Computed values

HSE gives Ag₂CdSnSeS₃ (space group Pm, No. 6) (remark: doubtful: this method may have relaxed the cell to another structure than the given one) an Ag₂CdSnS₄–Ag₂CdSnSe₄ mixing energy (Pm endmembers as reference) of 9.473 meV atom⁻¹.

HSE gives Ag₂CdSnSe₂S₂ (space group Pm, No. 6) an Ag₂CdSnS₄–Ag₂CdSnSe₄ mixing energy (Pm endmembers as reference) of 13.92 meV atom⁻¹.

HISS gives Ag2CdSnSe3S (space group Pm) (remark: doubtful: this method may have relaxed the cell to another structure than the given one) an Ag₂CdSnS₄–Ag₂CdSnSe₄ mixing energy (Pm endmembers as reference) of 24.01 meV atom⁻¹.